* AuPtTi<sub>6</sub> [#200], neutral Ti vacancy (V<sub>Ti</sub>), 32-atom cell, from the pure elements: DFT-PBEsol defect formation enthalpy ΔH<sub>f</sub> 2.58 eV
* AlScMgO<sub>4</sub> [#74], neutral Sc vacancy (V<sub>Sc</sub>), 28-atom cell, from the pure elements: hybrid DFT (HSE06) (remark: doubtful: it includes the strain energy of another functional's geometry) defect formation enthalpy ΔH<sub>f</sub> 14.00 eV
* AlW<sub>2</sub>V<sub>3</sub> [#123], neutral vanadium on the Al site, 24-atom cell, from the pure elements: PET-MAD-S 1.6 (machine-learned potential) defect formation enthalpy ΔH<sub>f</sub> 0.19 eV
* Zn8S5SeTe2 [P3m1], neutral Zn vacancy (site 3 of 8), 48-atom cell, from the pure elements: mBEEF (remark: doubtful: it includes the strain energy of another functional's geometry) defect formation enthalpy ΔH<sub>f</sub> 3.17 eV
* Cu<sub>4</sub>FeLa<sub>4</sub>BaO<sub>13</sub> [#83], neutral La vacancy (V<sub>La</sub>), 46-atom cell, from the pure elements: hybrid DFT (HSE06) (remark: doubtful: it includes the strain energy of another functional's geometry) defect formation enthalpy ΔH<sub>f</sub> 9.60 eV
* Al<sub>3</sub>Ir<sub>2</sub> [#164], neutral Al vacancy (V<sub>Al</sub>) (6-fold site), 45-atom cell, Al-rich: r2SCAN+SOC defect formation enthalpy ΔH<sub>f</sub> 3.23 eV
* Ga<sub>3</sub>Zn<sub>8</sub>Sr<sub>3</sub> [#12], neutral B at an interstitial site (B<sub>i</sub>), 28-atom cell, from the pure elements: hybrid DFT (HSE06) (remark: doubtful: it includes the strain energy of another functional's geometry) defect formation enthalpy ΔH<sub>f</sub> 0.94 eV
* Y<sub>6</sub>Sb<sub>2</sub>As<sub>3</sub>Te [#2], neutral Sb on the As site (Sb<sub>As</sub>) (site 1 of 2), 36-atom cell, from the pure elements: hybrid DFT (HSE06) (remark: doubtful: it includes the strain energy of another functional's geometry) defect formation enthalpy ΔH<sub>f</sub> 0.98 eV
* CuNiCaSi<sub>2</sub> [#119], neutral Ni vacancy (V<sub>Ni</sub>), 25-atom cell, from the pure elements: DFT (r2SCAN) defect formation enthalpy ΔH<sub>f</sub> 1.68 eV
* In4GaAsSb4 [R3m], neutral Sb vacancy (site 2 of 4), 30-atom cell, from the pure elements: PET-MAD-S 1.6 (machine-learned potential) defect formation enthalpy ΔH<sub>f</sub> 2.46 eV
* ZnNi<sub>2</sub>IrSc<sub>4</sub> [#166], neutral Zn on the Ir site (Zn<sub>Ir</sub>), 32-atom cell, from the pure elements: r2SCAN+rVV10 (remark: doubtful: it includes the strain energy of another functional's geometry) defect formation enthalpy ΔH<sub>f</sub> 1.83 eV
* Zn6S2Se3Te [P-4m2], neutral Zn vacancy (site 2 of 3), 24-atom cell, from the pure elements: DFT-PBEsol (remark: doubtful: the cell, or its vacuum, may be too small for this result) defect formation enthalpy ΔH<sub>f</sub> 2.09 eV
* In<sub>3</sub>CoY<sub>8</sub> [#186], neutral Y on the In site (Y<sub>In</sub>), 24-atom cell, from the pure elements: hybrid DFT (HSE06) (remark: doubtful: it includes the strain energy of another functional's geometry) defect formation enthalpy ΔH<sub>f</sub> 3.17 eV
* dizirconium carbide (Zr<sub>2</sub>C) [#164], neutral Zr self-interstitial (Zr<sub>i</sub>), 27-atom cell, C-rich: r2SCAN+SOC defect formation enthalpy ΔH<sub>f</sub> 6.21 eV
* monoclinic double perovskite strontium cobalt tungstate, neutral Co vacancy (V<sub>Co</sub>), 40-atom cell, from the pure elements: hybrid DFT (HSE06) (remark: doubtful: it includes the strain energy of another functional's geometry) defect formation enthalpy ΔH<sub>f</sub> 5.20 eV
* Ag<sub>7</sub>Pd<sub>2</sub> [#189], neutral Pd on the Ag site (Pd<sub>Ag</sub>) (13-fold site), 27-atom cell, Ag-rich: mBEEF (remark: doubtful: it includes the strain energy of another functional's geometry) defect formation enthalpy ΔH<sub>f</sub> -0.04 eV
* Cu2MnSiS4 [Pmn21], neutral Mn vacancy, 32-atom cell, from the pure elements: DFT (r2SCAN) defect formation enthalpy ΔH<sub>f</sub> 2.61 eV
* InZnRhZr [#216], neutral Rh vacancy (V<sub>Rh</sub>), 32-atom cell, from the pure elements: r2SCAN+SOC defect formation enthalpy ΔH<sub>f</sub> 2.07 eV
* CdPb<sub>2</sub>Te<sub>3</sub> [#71], neutral Cd vacancy (V<sub>Cd</sub>), 30-atom cell, from the pure elements: DFT-PBEsol defect formation enthalpy ΔH<sub>f</sub> 1.40 eV
* ordered W<sub>0.75</sub>Mo<sub>0.25</sub> [#225], neutral Mo on the W site (Mo<sub>W</sub>) (next to 4 Mo and 4 W), 32-atom cell, Mo-rich: DFT (r2SCAN) defect formation enthalpy ΔH<sub>f</sub> 0.01 eV
* Cu<sub>4</sub>La<sub>2</sub>CaSi<sub>4</sub> [#71], neutral Cu on the Si site (Cu<sub>Si</sub>) (3-fold site), 33-atom cell, from the pure elements: hybrid DFT (HSE06) (remark: doubtful: it includes the strain energy of another functional's geometry) defect formation enthalpy ΔH<sub>f</sub> 1.36 eV
* La<sub>5</sub>Ge<sub>2</sub>Te [#69], neutral Ge vacancy (V<sub>Ge</sub>) (site 1 of 2), 32-atom cell, from the pure elements: TM (remark: doubtful: it includes the strain energy of another functional's geometry) defect formation enthalpy ΔH<sub>f</sub> 2.79 eV
* ordered Sn<sub>0.2</sub>Si<sub>0.8</sub> [#74], neutral Si vacancy (V<sub>Si</sub>) (site 4 of 4), 50-atom cell, Si-rich: DFT (r2SCAN) defect formation enthalpy ΔH<sub>f</sub> 2.15 eV
* Sn<sub>4</sub>Pt<sub>3</sub> [#166], neutral Sn vacancy (V<sub>Sn</sub>) (6-fold site), 28-atom cell, Sn-rich: LAK (remark: doubtful: it includes the strain energy of another functional's geometry) defect formation enthalpy ΔH<sub>f</sub> 1.27 eV
* ordered In<sub>0.4</sub>Ga<sub>0.6</sub>As<sub>0.8</sub>Sb<sub>0.2</sub> [#119], neutral Li at an interstitial site (Li<sub>i</sub>), 30-atom cell, from the pure elements: r2SCAN+SOC (remark: doubtful: it includes the strain energy of another functional's geometry) defect formation enthalpy ΔH<sub>f</sub> 0.12 eV
* Ga<sub>3</sub>AuPd<sub>4</sub>Sr<sub>2</sub> [#115], neutral Pd vacancy (V<sub>Pd</sub>) (site 1 of 3), 30-atom cell, from the pure elements: r2SCAN+SOC (remark: doubtful: it includes the strain energy of another functional's geometry) defect formation enthalpy ΔH<sub>f</sub> 1.48 eV
* orthorhombic W₂TiMoS₈ [Pmm2], V_S (q = 0) (next to 2 Ti and 1 W), 24-atom cell, μ_i = μ_i(pure element): rev-vdW-DF2 (remark: doubtful: it includes the strain energy of another functional's geometry) defect formation enthalpy ΔH<sub>f</sub> 2.38 eV
* Sr2IrAuIn4 [Amm2], neutral Au vacancy, 32-atom cell, from the pure elements: AM05 (remark: doubtful: it includes the strain energy of another functional's geometry) defect formation enthalpy ΔH<sub>f</sub> 1.59 eV
* VTa<sub>2</sub>TiC<sub>3</sub> [#160], neutral Ta self-interstitial (Ta<sub>i</sub>), 28-atom cell, from the pure elements: MS-PBEl (remark: doubtful: it includes the strain energy of another functional's geometry) defect formation enthalpy ΔH<sub>f</sub> 5.40 eV
* VCaRbCl<sub>6</sub> [#149], neutral Rb self-interstitial (Rb<sub>i</sub>), 27-atom cell, from the pure elements: MACE-MPA-0+D3(BJ) (machine-learned potential) defect formation enthalpy ΔH<sub>f</sub> -2.40 eV
* Pt<sub>2</sub>CoZr [#123], neutral Zr vacancy (V<sub>Zr</sub>), 32-atom cell, from the pure elements: DFT (r2SCAN) defect formation enthalpy ΔH<sub>f</sub> 3.71 eV
* TaHf<sub>7</sub>C<sub>6</sub>N<sub>2</sub> [#8], neutral Hf vacancy (V<sub>Hf</sub>) (site 6 of 7), 48-atom cell, from the pure elements: hybrid DFT (HSE06) (remark: doubtful: it includes the strain energy of another functional's geometry) defect formation enthalpy ΔH<sub>f</sub> 8.39 eV